| Formula | Space group | Theory | Remark | Top optical phonon [cm-1] |
|---|---|---|---|---|
| Sr3Te4O11 | P-1 | DFT (r2SCAN) | without LO-TO splitting | 786 |
| CoDy2BaO5 | Immm | r2SCAN+U | has imaginary modes; without LO-TO splitting | 790 |
| FeMg7Si4O16 | P-1 | r2SCAN+U | without LO-TO splitting | 977 |
| BaPtF6 (barium hexafluoroplatinate) | R-3m | DFT (r2SCAN) | has imaginary modes; without LO-TO splitting | 605 |
| GeNTe | C2/m | r2SCAN+rVV10 | has imaginary modes; without LO-TO splitting | 2374 |
| BeCdGe2As4 | I-4 | DFT (r2SCAN) | without LO-TO splitting | 470 |
| In2NiSe4 | P1 | r2SCAN+rVV10 | without LO-TO splitting | 242 |
| škáchaite (CaCoC2O6) | - | r2SCAN+U | without LO-TO splitting | 1422 |
| β-bismuth tantalate | - | DFT (r2SCAN) | without LO-TO splitting | 913 |
| Sr3Ba3Sb4As2 | P-62m | r2SCAN+rVV10 | without LO-TO splitting | 242 |
| TlMoO6P | Fddd | DFT (r2SCAN) | without LO-TO splitting | 1141 |
| AlTl2F5 | Cmcm | DFT (r2SCAN) | without LO-TO splitting | 610 |